- one adsorbed Ta atom on an Ir(110) substrate: GGA-PBEsol nearest-neighbor Ir distance at the saddle point of the minimum-barrier hop 2.40 Å, adatom height at the transition state of the easiest hop, relative to the clean surface's outermost atom 1.15 Å, net atomic charge from Bader analysis at the saddle of the easiest hop 1.20 e, magnitude of the adatom's Hirshfeld spin moment at the transition state of the lowest-barrier hop 0.00 μB